Calculated properties

With r²SCAN+rVV10, we obtain for antimony-doped AlN, rocksalt phase, doping level 4.17% of cation sites (relaxed lattice parameters and positions (zero stress), one Al$_{46}$Sb$_{2}$N$_{48}$ SQS, no configurational averaging) an average volume per cation of 17.13 Å³.